DFT results

compound; system; method; remark; result
amorphous In-Ga-Zn oxide (In:Ga:Zn = 5:1:6); "O atom (bonded to 1 Ga and 2 Zn; 3.59 Å from the defect) at an O vacancy (charge +2; the missing O was bonded to 4 Zn; nearest metals Zn at 2.5 Å, Zn at 2.6 Å, Zn at 2.6 Å, Zn at 2.9 Å and Zn at 3.0 Å)"; LAK on r2SCAN geometries; "such values missed their lab check; a learned potential made the glass"; nuclear quadrupole coupling constant C_Q of ¹⁷O 5.48 MHz
amorphous InGaZnO_x (In/Ga/Zn molar ratio 4/1/1); "O atom (bonded to 3 In; 2.79 Å from the defect) at an O vacancy (charge +2; the missing O was bonded to 4 In; nearest metals In at 2.0 Å, In at 2.6 Å, In at 2.6 Å, In at 2.7 Å and In at 3.6 Å)"; DFT-r2SCAN; "such values missed their lab check; a learned potential made the glass; includes a lasting rearrangement of the glass"; "nuclear quadrupole coupling constant C_Q of ¹⁷O 4.61 MHz; quadrupole asymmetry parameter η 0.44"
amorphous GaZnO_x (Ga/Zn = 1/2); O atom (bonded to 1 Ga and 2 Zn at 1.81 to 1.93 Å), undefected host, quenched structure no. 5; r2SCAN with semicore states; "such values missed their lab check; a learned potential made the glass"; nuclear quadrupole coupling constant C_Q of ¹⁷O 4.12 MHz
amorphous InGaZnO_x (In/Ga/Zn molar ratio 1/1/4); "O atom (bonded to 2 In and 2 Zn; 3.45 Å from the defect) at an O vacancy holding one H (charge +1; as H on metal; the missing O was bonded to 1 In and 3 Zn; nearest metals Zn at 1.8 Å, Zn at 1.8 Å, Zn at 2.0 Å, In at 2.4 Å and Ga at 3.6 Å)"; LAK on r2SCAN geometries; "such values missed their lab check; a learned potential made the glass; the sign means little, as η is near 1"; nuclear quadrupole coupling constant C_Q of ¹⁷O -2.54 MHz